First-principles data

| crystal | symmetry | case | theory | remark | net magnetic moment [μB/atom] |
|---|---|---|---|---|---|
| orthorhombic Rh5Co | Cmmm | - | r²SCAN | - | 0.63 |
| trigonal Rb2CuNiCl6 | P-3m1 | +1% biaxial strain in the (0001) plane | GGA-PBEsol | - | 0.20 |
| cubic VFeCoGa | F-43m | +1.6% uniaxial strain along [001] | WC | - | 0.24 |
| rhombohedral CdLa2MnO6 | R3 | R3 order with 57% unlike pairs | AM05 | - | 0.30 |
| FeSi-type chromium monogermanide | - | at 6 GPa | HSE | - | 1.00 |
| cubic VCrMnGe | F-43m | - | WC | doubtful: differences from other cells or methods may come from unequal k-meshes, smearings or other settings | 0.46 |
| tetragonal CrIr2 | I4/mmm | on the lattice of CrPt2 | MS1 | - | 0.00 |
| trigonal Eu2O2Se | P-3m1 | +4.5% uniaxial strain along [11-20] | GGA-PBEsol | - | 2.40 |
| cubic neptunium monosulfide | Pm-3m | - | HSE | - | 2.48 |
| tetragonal VPd6In | P4/mmm | at 2.5 GPa | GGA-PBEsol | - | 0.02 |
| orthorhombic LaMn2SiN | Cmcm | +0.75% uniaxial strain along [100] | r²SCAN | - | 0.00 |
| tetragonal TiNi4Pt5 | P4/mmm | - | WC | doubtful | 0.27 |
| monoclinic Co6Mn5Fe | C2/m | - | HSE | doubtful: it relaxed to a cell whose proportions differ from the given one's by over 8% | 2.93 |
| tetragonal MnIr2Al3 | P4/mmm | - | GGA-PBEsol | - | 0.26 |
| tetragonal V4Fe5Ge | P4/mmm | - | GGA-PBEsol | - | 0.31 |
| IrCo6Ni5 | Cmmm | +4.5% uniaxial strain along [001], other dimensions held | HISS | doubtful: the run may have ended in a false, metastable or unconverged electronic or spin state | 1.41 |
| trigonal VSnPt2S8 | P3m1 | - | rev-vdW-DF2 | - | 0.09 |
| Li2MnCl4 | I-4 | spins parallel | PBEsol+U | - | 0.71 |
| tetragonal NpAsS | P4/nmm | - | LDA | - | 1.19 |
| tetragonal Mg2Sc2Co | I4/mmm | - | LAK | doubtful: it relaxed to a cell whose proportions differ from the given one's by over 8% | 0.21 |
| Ta2WMoCo8 | P3m1 | - | HSE | - | 1.57 |
| Sr2Mn4GaSi3 | Amm2 | - | HSEsol | - | 1.43 |
| CrCo2PdN | P4/mmm | +1.6% uniaxial strain along [001] | GGA-PBEsol | - | 0.87 |
| orthorhombic CrFeIr2 | Pmmm | - | r²SCAN | doubtful: it relaxed to a cell whose proportions differ from the given one's by over 8% | 1.49 |